With r2SCAN meta-GGA, we obtain for N trapped at a vacancy of C in TaC (Fm-3m) (N next to 6 Ta) a minimum N-Ta distance of 2.30 Å and an off-center displacement of N from the vacancy at the nearest ideal C site of 0.00 Å.